Q: What does ωB97M-V/SMD//B3LYP-D4 give for the intermediate in the aqueous cleavage of the W-O bond of WO2(OH)-OWO2OH (a cluster model of WO3) by H3PO4 (6 further explicit waters, etchant at 1 mol/L, a path on which the metal first binds the new group; at this point: with the bond whole and a new group other than water on the metal)?
A: The Wiberg index of the scissile W–O bond to the leaving group is 0.82, the IAO charge on the central W atom is 2.13 e and the IAO partial charge of the leaving oxygen atom is -0.80 e.

Task: estimate the ωB97M-V/SMD//B3LYP-D4 result for the TS2 structure on the W–O cleavage pathway of WO$_{2}$(OH)-OWO$_{2}$OH (a molecular model of WO$_{3}$) reacting with H$_{3}$PO$_{4}$ in water (no further explicit waters, etchant at 1 mol/L, a path on which the metal first binds the new group; at this point: W-O forms).
Answer: Wiberg index of the scissile W–O bond to the leaving group 0.74, IAO charge on the central W atom 2.08 e, IAO partial charge of the leaving oxygen atom -0.78 e and W-O WBO (bond being formed) 0.08